Calculated properties

Pb₅S₂Se₂Te (C2/m) | SCAN+rVV10 | calculated band gap 0.52 eV
Cu₅Mo (Cmmm) | BLYP | density of states within about 0.2 eV of the Fermi level 0.528 states/eV per atom
C24H12Cl6 (P-1) | rVV10 | mean electron mass 2.11 electron masses
Mg₂S₃SeZn₂ (R3m) | r²SCAN | calculated smallest direct gap 2.542 eV
C₈H₆S₂ (P2₁/c), under uniaxial strain of -1.5% in the [001] direction | r2SCAN+D3(BJ) | energy relative to the unstrained cell 0.023 meV/atom | uniaxial stress, positive in tension -0.031 GPa
VAu2 (Cmcm), -4.5% uniaxial strain along [100] | r²SCAN | density of states within about 0.4 eV of the Fermi level 0.645 states/eV per atom | largest spin moment on one atom 2.101 μB
BGaN₂ (P6̄m2), at 1 GPa | GW (G0W0@r2SCAN) | calculated smallest direct gap 3.399 eV
AlAsGa₄N₆ (R3) | PBEsol | volume 11.8 Å³ per atom
AlCaNi₂Si (I4̄m2) | MACE-MPA-0 (machine-learned potential) | energy of formation -0.48 eV per atom
C₂NbTa (Pm) | WC (remark: doubtful: it includes the strain energy of another functional's geometry) | energy relative to the P2/m order 1.033 meV/atom
Co₂IrNi (I4/mmm) | PBEsol | density of states within about 0.2 eV of the Fermi level 1.424 states/eV per atom | mean Fermi velocity 2.784 10⁵ m/s
HfMoN₆Zr₄ (Pm), uniaxial strain ∥ [001]: +2.4%, transverse dimensions constant | r2SCAN+rVV10 | density of states within about 0.4 eV of the Fermi level 0.317 states/eV per atom | energy relative to the unstrained cell 8.878 meV/atom | uniaxial stress, positive in tension 10.07 GPa